Crystal	Space group	Case	expt.	Method	Result
fluorite-type niobium dihydride	Fm-3m	fluorine substitutional on hydrogen, 1 out of 16	-	DFT-r2SCAN	cell parameter a 4.617 Å; ⟨dNN⟩ (dopant site, 4-fold coordination) 2.221 Å; per-atom volume change ΔV/V0 4.856 %
Cr3TaCN3	P3m1	B substituting for C, 1 in 4	-	DFT-PBEsol	cell parameter a 2.763 Å; lattice parameter c 10.62 Å; ⟨dNN⟩ (dopant site, 6-fold coordination) 2.172 Å; per-atom volume change ΔV/V0 0.572 %
SnO (stannous oxide)	Pbcm	-	SnO (P4/nmm): density = 6.45 g/cm³ (given as specific gravity)	rev-vdW-DF2	cell parameter a 5.872 Å; lattice constant b 5.516 Å; lattice parameter c 4.484 Å; theoretical density 6.161 g cm⁻³; average nearest-neighbor distance ⟨dNN⟩ 2.157 Å; mean spacing of neighbouring layers 5.872 Å
PtNi3Si4	Pmc21	-	-	DFT-PBE	cell parameter a 3.414 Å; lattice constant b 11.53 Å; lattice parameter c 5.304 Å